First-principles data

Compound & System & Functional & Remark & Result \\
\hline
an extra Ru atom in amorphous Ru50Ta50 & relaxed from the largest voids, mean over sites & r2SCAN & this method missed its lab check; a learned potential made the glass; single hops understate the barrier to diffusion & min E$_{m}$ (single hop) 1.11 eV \\
interstitial Ir in amorphous TaB$_{2}$ & largest interstitial voids as initial sites, relaxed, arithmetic mean over sites & RPBE on r2SCAN geometries & the same calculation in r2SCAN missed its lab check; a learned potential made the glass; other atoms move most in some hops; single hops understate the barrier to diffusion & min E$_{m}$ (single hop) 1.72 eV; saddle-point energy of the lowest-barrier hop relative to bulk Ir 1.94 eV \\
interstitial Mg in amorphous TiN & largest interstitial voids as initial sites, relaxed, arithmetic mean over sites & PBEsol on r2SCAN geometries & the same calculation in r2SCAN missed its lab check; a learned potential made the glass; single hops understate the barrier to diffusion & min E$_{m}$ (single hop) 1.71 eV; saddle-point energy of the lowest-barrier hop relative to bulk Mg 1.56 eV \\
an extra Pd atom in amorphous Ta4N5 & relaxed from the largest voids, mean over sites & PBEsol on r2SCAN geometries & the same calculation in r2SCAN missed its lab check; a learned potential made the glass; other atoms move most in some hops; the glass settled further at some sites; single hops understate the barrier to diffusion & min E$_{m}$ (single hop) 1.41 eV; saddle-point energy of the lowest-barrier hop relative to bulk Pd 1.76 eV \\